We ran r2SCAN+rVV10 on initially bare wurtzite ZnO(10-10), after replacing 6.0 O per nm² by 2 F each (1.34 nm² cell) (remark: from a provisional projection) and found that its mean F-Zn ICOHP for added F bonded to 2 Zn is -1.72 eV and its ICOBI-derived mean bond order of F–Zn bonds formed by added F having 2 Zn in the first coordination shell is 0.19.